DFT results

RbLi2AcBiSb (C2/m, no. 12); mBEEF (remark: doubtful: it includes the strain energy of another functional's geometry); mixing energy relative to RbLi2AcBi2 and RbLi2AcSb2 in the P-3m1 structure 0.169 meV atom⁻¹